Computed values

- Heusler Ru2MnSi (Fm-3m): r2SCAN mean atoms-in-molecules (AIM) charge on Ru -0.65 e, mean atoms-in-molecules (AIM) charge on Mn 0.82 e, mean atoms-in-molecules (AIM) charge on Si 0.48 e
- VO2F (vanadium dioxyfluoride) (Pbcm): r2SCAN+rVV10 mean atoms-in-molecules (AIM) charge on V 2.33 e, mean atoms-in-molecules (AIM) charge on O -0.87 e, mean atoms-in-molecules (AIM) charge on F -0.60 e
- Mg2 N3 Tc1 (P-1): r2SCAN mean atoms-in-molecules (AIM) charge on Mg 1.71 e, mean atoms-in-molecules (AIM) charge on Tc 1.71 e, mean atoms-in-molecules (AIM) charge on N -1.71 e
- Ag2 Ru1 Sc8 (C2/m): r2SCAN mean atoms-in-molecules (AIM) charge on Sc 1.26 e, mean atoms-in-molecules (AIM) charge on Ru -4.07 e, mean atoms-in-molecules (AIM) charge on Ag -3.00 e
- TiOCl (titanium(III) oxychloride) (Pmmn): r2SCAN+U+rVV10 mean atoms-in-molecules (AIM) charge on Ti 2.01 e, mean atoms-in-molecules (AIM) charge on O -1.34 e, mean atoms-in-molecules (AIM) charge on Cl -0.67 e
- FrCuF4 (P4/mbm): r2SCAN mean atoms-in-molecules (AIM) charge on Fr 0.96 e, mean atoms-in-molecules (AIM) charge on Cu 1.61 e, mean atoms-in-molecules (AIM) charge on F -0.64 e
- Co2Ti3P6TeO24 (R3): r2SCAN+U mean atoms-in-molecules (AIM) charge on Co 1.43 e, mean atoms-in-molecules (AIM) charge on Ti 2.32 e, mean atoms-in-molecules (AIM) charge on P 3.90 e, mean atoms-in-molecules (AIM) charge on Te 2.56 e, mean atoms-in-molecules (AIM) charge on O -1.49 e
- Ba1 Li1 Pu1 S3 (Cmcm): r2SCAN mean atoms-in-molecules (AIM) charge on Li 0.87 e, mean atoms-in-molecules (AIM) charge on Ba 1.51 e, mean atoms-in-molecules (AIM) charge on Pu 1.81 e, mean atoms-in-molecules (AIM) charge on S -1.40 e
- Al1 Au4 La1 Sc2 (R-3m): r2SCAN mean atoms-in-molecules (AIM) charge on La 1.65 e, mean atoms-in-molecules (AIM) charge on Sc 1.63 e, mean atoms-in-molecules (AIM) charge on Au -1.55 e, mean atoms-in-molecules (AIM) charge on Al 1.29 e
- (C10H10N2)(C4O4) (P-1): r2SCAN+rVV10 mean atoms-in-molecules (AIM) charge on C 0.38 e, mean atoms-in-molecules (AIM) charge on H 0.24 e, mean atoms-in-molecules (AIM) charge on O -1.25 e, mean atoms-in-molecules (AIM) charge on N -1.38 e
- Pt5 Y2 Zn5 (Pmmm): r2SCAN mean atoms-in-molecules (AIM) charge on Y 1.82 e, mean atoms-in-molecules (AIM) charge on Pt -1.00 e, mean atoms-in-molecules (AIM) charge on Zn 0.28 e
- HfOS (P213): r2SCAN mean atoms-in-molecules (AIM) charge on Hf 2.53 e, mean atoms-in-molecules (AIM) charge on O -1.33 e, mean atoms-in-molecules (AIM) charge on S -1.20 e
- C19H15N3OS (P21): r2SCAN+rVV10 mean atoms-in-molecules (AIM) charge on C 0.21 e, mean atoms-in-molecules (AIM) charge on H 0.07 e, mean atoms-in-molecules (AIM) charge on O -1.19 e, mean atoms-in-molecules (AIM) charge on N -1.35 e, mean atoms-in-molecules (AIM) charge on S 0.19 e
- Ir1 Pd4 Sc5 (P4/mmm): r2SCAN mean atoms-in-molecules (AIM) charge on Sc 1.61 e, mean atoms-in-molecules (AIM) charge on Ir -1.84 e, mean atoms-in-molecules (AIM) charge on Pd -1.55 e
- Br7 Sc3 Se1 (P3m1): r2SCAN+rVV10 mean atoms-in-molecules (AIM) charge on Sc 1.88 e, mean atoms-in-molecules (AIM) charge on Se -1.06 e, mean atoms-in-molecules (AIM) charge on Br -0.66 e
- Br4 Cs2 F2 Th1 (C2/m): r2SCAN+rVV10 mean atoms-in-molecules (AIM) charge on Cs 0.87 e, mean atoms-in-molecules (AIM) charge on Th 2.67 e, mean atoms-in-molecules (AIM) charge on Br -0.72 e, mean atoms-in-molecules (AIM) charge on F -0.76 e